Compound & System & Method & Remark & Harmonic Gibbs free energy of adsorption at 10 Pa and 200 °C [eV] & Harmonic Gibbs free energy of adsorption at 10 Pa and 300 °C [eV] & Harmonic Gibbs free energy of adsorption at 10 Pa and 400 °C [eV] \\
\hline
NO* on Al-terminated θ-CuAl$_2$(001) & - & optB88-vdW//rev-vdW-DF2 & the same calculation in rev-vdW-DF2 missed its lab check on binding energies; some starts fell apart, so it may be short-lived & -2.23 & -1.98 & -1.72 \\
Mo((CH3)3CN)2(N(CH3)2)2 adsorbed on Mo(111) & - & r2SCAN+rVV10//rev-vdW-DF2 & the same calculation in rev-vdW-DF2 missed its lab check on binding energies; some starts fell apart, so it may be short-lived & -3.68 & -3.27 & -2.86 \\
SiH$_2$Cl$_2$ adsorbate on W(110) & - & r2SCAN+rVV10//rev-vdW-DF2 & the same calculation in rev-vdW-DF2 missed its lab check on binding energies; some starts fell apart, so it may be short-lived & -1.91 & -1.65 & -1.39 \\
Rh(acac)3 adsorbed on Al/Rh-terminated RhAl(110) & acac: acetylacetonate & r2SCAN+rVV10//rev-vdW-DF2 & the same calculation in rev-vdW-DF2 missed its lab check on binding energies & 0.26 & 0.62 & 0.96 \\
Si$_3$H$_8$ adsorbed on the (131) surface of C54-phase TiSi$_2$ with mixed Si/Ti termination (lattice parameters a < b < c) & - & r2SCAN+rVV10//rev-vdW-DF2 & the same calculation in rev-vdW-DF2 missed its lab check on binding energies & -0.97 & -0.65 & -0.33 \\
NO on Ni/Si-terminated NiSi(111) & - & r2SCAN+rVV10//rev-vdW-DF2 & the same calculation in rev-vdW-DF2 missed its lab check on binding energies & -1.70 & -1.43 & -1.17 \\
Al(acac)(CH3)2 adsorbed on Al/Sc-terminated Al3Sc(111) & acac: acetylacetonate & rev-vdW-DF2 & this method missed its lab check on binding energies & 0.03 & 0.35 & 0.68 \\
MoF4 adsorbed on Si-terminated Mo5Si3(110) & - & rev-vdW-DF2 & this method missed its lab check on binding energies & -1.08 & -0.77 & -0.47 \\
BCl3 adsorbed on Ir(111) & - & r2SCAN+rVV10//rev-vdW-DF2 & the same calculation in rev-vdW-DF2 missed its lab check on binding energies & -0.33 & -0.07 & 0.18 \\
CH$_4$ on Al/Co-terminated CoAl(110) & - & rev-vdW-DF2 & this method missed its lab check on binding energies & 0.68 & 0.84 & 0.98 \\
AlCl2F adsorbed on Al-terminated Al3Ta(110) & - & optB88-vdW//rev-vdW-DF2 & the same calculation in rev-vdW-DF2 missed its lab check on binding energies & -1.07 & -0.81 & -0.55 \\
Ni(CH2CHCH2)Cp adsorbed on Ni-terminated δ-Ni2Si(100) (axes b < a < c) & - & optB88-vdW//rev-vdW-DF2 & the same calculation in rev-vdW-DF2 missed its lab check on binding energies & -1.68 & -1.38 & -1.08 \\
SiHF3 adsorbed on Si-terminated CoSi2(111) & - & rev-vdW-DF2 & this method missed its lab check on binding energies & 0.90 & 1.11 & 1.32 \\
AlH2(Me-amd) adsorbed on Al-terminated RuAl(100) & Me-amd: N,N'-dimethylacetamidinate & RPBE//rev-vdW-DF2 & the same calculation in rev-vdW-DF2 missed its lab check on binding energies & 0.28 & 0.60 & 0.92 \\
NO on Al-terminated Al$_3$Ti(110) & - & optB88-vdW//rev-vdW-DF2 & the same calculation in rev-vdW-DF2 missed its lab check on binding energies & -1.92 & -1.66 & -1.40 \\
CpH adsorbed on N-terminated ε-TaN(10-11) & - & optB88-vdW//rev-vdW-DF2 & the same calculation in rev-vdW-DF2 missed its lab check on binding energies & -1.25 & -0.95 & -0.67 \\
HN(CH$_3$)$_2$ adsorbate on Ru(0001) & - & r2SCAN+rVV10//rev-vdW-DF2 & the same calculation in rev-vdW-DF2 missed its lab check on binding energies & -0.32 & -0.06 & 0.19 \\
cyclo[CH(SiI3)CHCHCHCH] adsorbed on Si-terminated TaSi2(10-12) & - & rev-vdW-DF2 & this method missed its lab check on binding energies & 0.13 & 0.46 & 0.79 \\
cyclo-[CH(SiH$_3$)CHCHCHCH] on Si-terminated Mo$_3$Si(110) & - & optB88-vdW//rev-vdW-DF2 & the same calculation in rev-vdW-DF2 missed its lab check on binding energies & -0.39 & -0.08 & 0.22 \\
MoOI$_3$ surface species on an MoSi$_2$(112) slab (tetragonal, Si-terminated) & - & RPBE//rev-vdW-DF2 & the same calculation in rev-vdW-DF2 missed its lab check on binding energies; some starts fell apart, so it may be short-lived & -0.62 & -0.31 & 0.00 \\
NH$_3$ adsorbed on the Si-terminated HfSi(210) surface (b < c < a) & - & rev-vdW-DF2 & this method missed its lab check on binding energies & -0.19 & 0.02 & 0.23 \\
CuI adsorbed on Cu(111) & - & rev-vdW-DF2 & this method missed its lab check on binding energies & -1.41 & -1.18 & -0.94 \\
SiH$_2$(CH$_3$)$_2$ adsorbate on Ni(111) & - & optB88-vdW//rev-vdW-DF2 & the same calculation in rev-vdW-DF2 missed its lab check on binding energies; some starts fell apart, so it may be short-lived & 0.66 & 0.87 & 1.08 \\
AlH2Cp adsorbed on Al/Ni-terminated NiAl(110) & - & optB88-vdW//rev-vdW-DF2 & the same calculation in rev-vdW-DF2 missed its lab check on binding energies; some starts fell apart, so it may be short-lived & -0.67 & -0.41 & -0.16 \\